formula, case, theory, remark, result
"thermal ALD of Rh on Rh(111) from Rh(C2H4)2(acac), then AlH3(N(CH3)3)", "doses: 10 Pa for 2 s then 100 Pa for 10 s, with 5 s purges, acac: acetylacetonate", a mean-field microkinetic model on RPBE//rev-vdW-DF2 (worse than guessing on published processes), "this model missed its lab check; the model has no sink for the precursor's carbon, so any that stays limits growth; no growth of Rh, with solid RhAl favoured; that may be false, as this functional puts deposition too far uphill; the co-reactant alone keeps depositing its own metal", net growth per cycle (GPC) of Rh at 100 °C 0.00 atoms/nm²
"thermal ALD of RhSi on Si-terminated MnP-type RhSi(011) (axes b < a < c) from Rh(acac)(CO)2, then SiH3N(CH3)2", "doses: 10 Pa for 2 s then 100 Pa for 10 s, with 5 s purges, acac: acetylacetonate", a mean-field microkinetic model on RPBE//rev-vdW-DF2 (worse than guessing on published processes), "this model missed its lab check; growth from the precursor alone may be false; the precursor already loosens a ligand as it lands; the model has no sink for the precursor's carbon, so any that stays limits growth; saturation is unsure, as dense layers rebuild the surface; self-limited growth, with solid SiO2 favoured", net growth per cycle (GPC) of Rh at 300 °C 0.18 atoms/nm²; net growth per cycle (GPC) of Si at 300 °C 0.24 atoms/nm²; net growth per cycle (GPC) of Rh at 400 °C 2.5 atoms/nm²; net growth per cycle (GPC) of Si at 400 °C 3.4 atoms/nm²